InAl$_{7}$N$_{5}$P$_{3}$ (space group Pm) was studied in AM05, where its volume equals 14.3 Å³ per atom. Within HSE06, Ti$_{3}$Mo$_{2}$Si$_{2}$C$_{7}$ (space group R3m) is found to have a formation energy of 0.03 eV per atom. Ga4AlAs3Sb2 (space group R3m) was studied in PET-MAD-S 1.6 (machine-learned potential), where its volume equals 25.2 Å³ per atom. Within vdW-DF3-opt2, BaLaTe$_{2}$ (space group C2/m) is found to have a volume of 37.3 Å³ per atom. Within HSE06, Ga$_{2}$Al$_{5}$P$_{4}$Sb$_{3}$ (space group R3m) ((11$\bar{2}$0) plane strained biaxially by +3%) is found to have a volume of 25.1 Å³ per atom. Within HSE06, WPd$_{2}$ (space group Immm) is found to have a calculated band gap of 0.00 eV. Within PET-OMat-S (machine-learned potential), NaGeSb (space group R3m) (remark: without LO-TO splitting) is found to have a highest zone-center phonon of 221 cm⁻¹. Within r²SCAN, Ti$_{2}$YS (space group R3m) (using the Ti$_{2}$InS cell parameters) is found to have a mean distance to the nearest neighbour of 2.485 Å and a mean distance from the Y site to its 13 nearest neighbours of 3.241 Å.